DFT results

Formula & Symmetry & System & Method & Remark & Result & measured \\
\hline
orthorhombic C10H6N4O4 & Fmmm & - & HSE06+D3(BJ) & doubtful: it includes the strain energy of another functional's geometry & heat of formation -0.3 eV per atom & - \\
trigonal La3Y2LuO9 & P3m1 & ε_biax = -1.5% in the (10-10) plane & HSE & - & calculated minimum direct energy gap 4.999 eV & - \\
tetragonal Ca4Zr3TiO12 & P4/mmm & under 2 GPa pressure & GGA-PBEsol & - & CBM effective mass 0.68 m_0 & - \\
CaCuO2 & Cmmm & +1.5% biaxial strain in the (010) plane & r²SCAN & - & electronic DOS in a window of about ±0.2 eV centered on the Fermi energy 0.273 states/eV per atom; strain energy 4.622 meV/atom; average in-plane stress (σ_xx + σ_yy)/2 (tensile > 0) 4.119 GPa & - \\
Ca2CdPt4Ge3 & P-4m2 & - & LDA & - & average volume per atom 19 Å³/atom & - \\
1T-platinum disulphide & - & - & HSE06+D3 & - & a-axis lattice constant 3.534 Å; c-axis length 5.120 Å; mass density 7.770 g/cm3; mean nearest-neighbour distance 2.371 Å; shortest S–X distance (X in the first shell) 2.371 Å; longest S–X distance (X = first-shell neighbor) 2.371 Å & a = 3.54, c = 5.02 Å (CdI2 type (C6)), density 7.66 g/cm³ (298 K) \\
Al8P5As3 & Amm2 & on the lattice of Al8P5Sb3 & r²SCAN & - & hole effective mass (harmonic mean over directions) 0.302 m_0; G_VRH 45.90 GPa; E_Hill 107.8 GPa; Poisson's ratio (Voigt–Reuss–Hill average) 0.174; longitudinal wave speed c_L in a polycrystal 6.660 km/s & - \\
monoclinic Ge2BiSc3Te8 & Pm & +0.5% [010] uniaxial strain & r²SCAN+rVV10 & - & average volume per atom 30 Å³/atom & - \\
tetragonal HfTiN & P4/nmm & cell parameters taken from HfCrN & HSE & doubtful & G_VRH 150.1 GPa; E_Hill 394.1 GPa; elastic stiffness constant C33 490.8 GPa; Poisson's ratio (Voigt–Reuss–Hill average) 0.313; longitudinal wave speed c_L in a polycrystal 6.972 km/s; isotropic aggregate V_S 3.639 km/s & - \\
rhombohedral Na2CuSnCl6 & R3 & under 2 GPa pressure & WC & - & electronic DOS in a window of about ±0.2 eV centered on the Fermi energy 0.213 states/eV per atom & - \\
tetragonal MgNa2SnSe4 & I-4 & - & PET-MAD-S 1.6 (machine-learned potential) & without LO-TO splitting & ω_max(Γ) 295 cm⁻¹ & - \\
hexagonal Ta5BSn3 & P63/mcm & - & r²SCAN & - & mass density 13.44 g/cm3; mean nearest-neighbour distance 2.586 Å; a-axis lattice constant 8.150 Å; c-axis length 5.462 Å; mean distance between the Ta site and its first-shell neighbors 2.678 Å & - \\
RuCo4Ni5 & P3m1 & - & TM & - & calculated bandgap 0.0 eV & - \\
hexagonal LaAg3Al2 & P6/mmm & - & r²SCAN+rVV10 & - & electronic DOS in a window of about ±0.2 eV centered on the Fermi energy 0.488 states/eV per atom & - \\
rhombohedral C5N4 & R3c & under 3 GPa pressure & r²SCAN+D3(BJ) & - & CBM effective mass 1.62 m_0 & - \\
BeCd3TeS3 & Amm2 & - & HSE & - & absorption edge at α = 10 μm⁻¹ 3.689 eV; reflectivity at 589 nm 18.44 %; refractive index at 589 nm 2.505; extinction coefficient at 589 nm 0.018; refractive index at 193 nm 2.655; extinction coefficient at 193 nm 1.510 & - \\